With Stillinger-Weber (force field), we obtain for CdHgS₂ in P3m1 a C44 of 29.37 GPa.